First-principles data

According to hybrid DFT (HSE06), Y on Hf's site next to Y on Hf's site in HfO2 [Pca21] (charge -1, spin 1/2, about C1 symmetry, nucleus: Hf with 7 O at 2.05 to 2.21 Å, 2.12 Å from the atom with the most spin) (remark: this charge is never the stable one; the electron may be partly the host's own) has a N↑ − N↓ in the atom's Voronoi cell of -0.011 electrons, a l = 0 projected spin population in the atom's PAW sphere of -0.001 electrons, an integrated p spin density inside the atomic PAW sphere of -0.001 electrons and a Nd↑ − Nd↓ in the atom's PAW sphere of -0.011 electrons.